DFT results

We ran hybrid DFT (HSE06) on substitutional Mo on the Hf site in Hf$_2$Zr$_3$CrN$_6$ [P$\bar{3}$m1, No. 164] (1 out of 6) (remark: doubtful) and found that its cell spin magnetic moment is 8.447 μB.

When Mg$_3$Y$_3$AuAgCu [P3, No. 143] is calculated with BEEF-vdW, the density of states within about 0.4 eV of the Fermi energy is 0.812 states/eV per atom.

When a (10$\bar{1}$0) slab of ZrNi$_3$Ge$_2$ [P6$_3$/mmc, No. 194] (slab thickness = 6.8 Å) is calculated with DFT (r2SCAN), the average nearest-neighbour interatomic distance is 2.416 Å, the extent of the slab's atomic coordinates along the surface normal is 5.677 Å and the minimum nearest-neighbour distance is 2.307 Å.

When substitutional Ga on the Pt site in Cu3Au-type MnPt$_3$ (1 out of 24) is calculated with r²SCAN-L (remark: doubtful: it includes the strain energy of another functional's geometry), the substitutional energy is -1.02 eV.

When substitutional P on the Se site in HfSn$_2$Se$_6$ [R$\bar{3}$, No. 148] (1 out of 24) is calculated with r²SCAN+D3(BJ), the lattice parameter a is 6.641 Å, the lattice parameter c is 18.44 Å, the ⟨d⟩ from the doped site to its 3 NNs is 2.606 Å and the atomic volume change ΔΩ/Ω$_0$ is -1.279 %.

We ran DFT (r2SCAN) on a neutral vacancy on the In sublattice in In$_2$Ga$_2$PSb$_3$ [R$\bar{3}$m, No. 166] (32 atoms/cell) and found that its average outward displacement of the defect's nearest neighbors is 0.122 Å and its largest atomic shift in the host crystal is 0.127 Å.

We ran GW (G0W0 from PBE) on a (110) slab of NaPbIrH$_6$ [F$\bar{4}$3m, No. 216] (slab thickness = 7.8 Å) and found that its theoretical minimum direct band gap is 3.476 eV.

When substitutional Li on the Al site in D0c Pt$_3$Al (25% Li doping) is calculated with hybrid DFT (HSE06), the density of states within about 0.4 eV of the Fermi energy is 0.522 states/eV per atom.

We ran DFT (PBEsol) on a neutral Hf-on-Ni antisite defect in Hf$_4$NiGe [I422, No. 97] (24-atom supercell, referenced to the pure elements) and found that its E$_f$ is 1.90 eV.

When a (100) slab of BaAl$_2$Sn$_2$ [P4/nmm, No. 129] (slab thickness = 5.1 Å) is calculated with DFT (r2SCAN), the average nearest-neighbour interatomic distance is 2.967 Å, the extent of the slab's atomic coordinates along the surface normal is 2.921 Å and the minimum nearest-neighbour distance is 2.751 Å.

We ran hybrid DFT (HSE06) on the neutral H interstitial in KIBr$_6$ [P$\bar{1}$, No. 2] (24 atoms/cell) and found that its theoretical width of the largest electronic gap close to E$_F$ is 1.615 eV, its theoretical energy gap between occupied and unoccupied states is 1.615 eV, its cell spin magnetic moment is 1 μB and its largest single-site spin moment (m$_{max}$) is 0.457 μB.

When LaPd$_6$Si$_4$ [P$\bar{6}$m2, No. 187] is calculated with rev-vdW-DF2, the density of states within about 0.4 eV of the Fermi energy is 0.448 states/eV per atom.